| formula | symmetry | theory | result |
|---|---|---|---|
| orthorhombic CaPtGa₂Al | Imm2 | r2SCAN meta-GGA | number of electrons in occupied 3p states per Al atom 2.1; aluminum 3p band centre (filled states only, Fermi level at zero) -3.73 eV |
| monoclinic LaAsO | P2₁/m | r2SCAN meta-GGA | number of electrons in occupied 4p states per As atom 3.4; arsenic 4p band centre (filled states only, Fermi level at zero) -2.81 eV; number of electrons in occupied 2p states per O atom 4.7; oxygen 2p band centre (filled states only, Fermi level at zero) -3.93 eV |